Simulation summary

Compound, System, Theory, Remark, Bond length averaged over cation layer 1 counting inward from the face toward which the polarization points [Å], Bond length averaged over cation layer 2 counting inward from the face toward which the polarization points [Å], Bond length averaged over cation layer 3 counting inward from the face toward which the polarization points [Å], Bond length averaged over cation layer 4 counting inward from the face toward which the polarization points [Å], Bond length averaged over cation layer 5 counting inward from the face toward which the polarization points [Å], Bond length averaged over cation layer 6 counting inward from the face toward which the polarization points [Å]
free-standing (111) slab of polar orthorhombic (Pca21) HfO2 with 8 cation layers, "polarization along c, 1 OH⁻ adsorbed on the positive surface and 1 H⁺ on the negative surface per 45 Å² cell", r2SCAN+rVV10, not checked against measurements, 2.135, 2.131, 2.132, 2.131, 2.131, 2.131